At the SOGGA level, Pb5CdSe3S3 (space group P4/mmm) shows a G_Hill of 28.61 GPa, a VRH Young's modulus of 73.70 GPa, an elastic constant C11 of 97.15 GPa, an elastic constant C12 of 61.36 GPa, an elastic constant C13 of 16.11 GPa and an elastic constant C33 of 139.9 GPa.
According to MACE-MPA-0 (machine-learned potential), LaLuPBi (space group R3m) has a G_Hill of 35.05 GPa, a VRH Young's modulus of 89.62 GPa, an elastic constant C11 of 108.7 GPa, an elastic constant C12 of 37.62 GPa, an elastic constant C13 of 54.41 GPa and an elastic constant C33 of 96.01 GPa.
At the MACE-MPA-0 (machine-learned potential) level, the Cr-Fe compound Cr5Fe3 (space group Cmmm) shows a G_Hill of 102.2 GPa, a VRH Young's modulus of 256.1 GPa, an isotropic Poisson ratio (VRH) of 0.253, a longitudinal sound velocity vl (polycrystalline) of 6.363 km/s, an isotropic aggregate VS of 3.660 km/s and a θD from the mean sound velocity of 534.2 K.
At the PBEsol level, rubidium cobalt hydride (Rb3CoH6) (space group Fm-3m) shows a G_Hill of 15.93 GPa, a VRH Young's modulus of 39.67 GPa, an elastic constant C11 of 52.39 GPa, an elastic constant C12 of 12.70 GPa and an elastic constant C44 of 13.75 GPa.
At the PBEsol level, magnesium tantalum platinum silicide (Mg2TaPt4Si3) (space group P-4m2) shows a G_Hill of 34.42 GPa, a VRH Young's modulus of 96.50 GPa, an elastic constant C11 of 189.4 GPa, an elastic constant C12 of 142.7 GPa, an elastic constant C13 of 137.4 GPa and an elastic constant C33 of 286.1 GPa.
According to PET-OMat-S (machine-learned potential), sodium yttrium indium bromide (NaYIn2Br6) (space group R3) has a G_Hill of 5.32 GPa, a VRH Young's modulus of 14.13 GPa, an elastic constant C11 of 21.78 GPa, an elastic constant C12 of 13.86 GPa, an elastic constant C13 of 8.87 GPa and an elastic constant C33 of 18.49 GPa.
At the MACE-MPA-0 (machine-learned potential) level, Zn3Hg3S4Te2 (space group P3m1) shows a G_Hill of 9.70 GPa, a VRH Young's modulus of 26.92 GPa, an elastic constant C11 of 46.08 GPa, an elastic constant C12 of 32.30 GPa, an elastic constant C13 of 33.09 GPa and an elastic constant C33 of 82.31 GPa.
According to MACE-MPA-0 (machine-learned potential), BaCa2Sn (space group Cmcm) (remark: doubtful: it relaxed to a cell whose proportions differ from the given one's by over 8%) has a G_Hill of 12.98 GPa, a VRH Young's modulus of 32.90 GPa, an isotropic Poisson ratio (VRH) of 0.267, a longitudinal sound velocity vl (polycrystalline) of 3.419 km/s, an isotropic aggregate VS of 1.929 km/s and a θD from the mean sound velocity of 186.8 K.
At the PET-OMat-S (machine-learned potential) level, the Pu-Ni compound Pu2Ni (space group P-62m) (remark: not the ground state) shows a G_Hill of 7.44 GPa, a VRH Young's modulus of 21.36 GPa, an elastic constant C11 of 63.50 GPa, an elastic constant C12 of 51.94 GPa, an elastic constant C13 of 52.42 GPa and an elastic constant C33 of 63.58 GPa.
At the r2SCAN level, scandium indium chromium oxide (ScInCr2O8) (space group P-3m1) shows a G_Hill of 20.68 GPa, a VRH Young's modulus of 52.51 GPa, an elastic constant C11 of 99.61 GPa, an elastic constant C12 of 47.20 GPa and an elastic constant C13 of 17.39 GPa.
At the r2SCAN level, barium zirconium oxide (Ba2ZrO4) (space group I4/mmm) (on the lattice of Ba2AlO4) shows a G_Hill of 65.88 GPa, a VRH Young's modulus of 179.8 GPa, an elastic constant C11 of 444.6 GPa, an elastic constant C12 of 136.9 GPa and an elastic constant C13 of 127.5 GPa.
According to SevenNet-l3i5 (machine-learned potential), the Ba-Pd-Cd compound BaPd2Cd (space group Pmmn) has a G_Hill of 15.26 GPa, a VRH Young's modulus of 39.82 GPa, an isotropic Poisson ratio (VRH) of 0.304, a longitudinal sound velocity vl (polycrystalline) of 2.726 km/s, an isotropic aggregate VS of 1.445 km/s and a θD from the mean sound velocity of 161.7 K.
According to SevenNet-0 (machine-learned potential), the Nb-Sn compound NbSn2 (space group Fddd) (on the lattice of WSn2) has a G_Hill of 25.96 GPa, a VRH Young's modulus of 71.46 GPa, an isotropic Poisson ratio (VRH) of 0.376, a longitudinal sound velocity vl (polycrystalline) of 3.916 km/s, an isotropic aggregate VS of 1.744 km/s and a θD from the mean sound velocity of 210.9 K.
According to GFN1-xTB (tight binding), Nb8Re (space group I4/mmm) has a G_Hill of 44.40 GPa, a VRH Young's modulus of 116.1 GPa, an elastic constant C11 of 145.1 GPa, an elastic constant C12 of 73.70 GPa, an elastic constant C13 of 77.78 GPa and an elastic constant C33 of 154.8 GPa.
According to r2SCAN, ordered In0.75Ga0.25P (space group I-42m) has a G_Hill of 39.34 GPa, a VRH Young's modulus of 99.91 GPa, an elastic constant C11 of 107.5 GPa, an elastic constant C12 of 54.63 GPa and an elastic constant C13 of 55.07 GPa.
At the MACE-MPA-0 (machine-learned potential) level, lead tin niobium oxide (Pb2SnNb3O9) (space group Cmmm) shows a G_Hill of 46.12 GPa, a VRH Young's modulus of 127.6 GPa, an isotropic Poisson ratio (VRH) of 0.384, a longitudinal sound velocity vl (polycrystalline) of 5.670 km/s, an isotropic aggregate VS of 2.465 km/s and a θD from the mean sound velocity of 344.4 K.